formula; case; method; eQV_zz/h at the ⁷⁵As nucleus [MHz]; net unpaired spin inside the atomic Voronoi polyhedron [electrons]
gallium monoarsenide; native As interstitial (As_i), charge 0, spin 1/2, about Cs symmetry, nucleus: As with 4 Ga at 2.42 to 2.46 Å, 4.03 Å from the atom with the most spin, mean of 2 alike; PBEsol on HSE06 geometries; -12.9; 0.011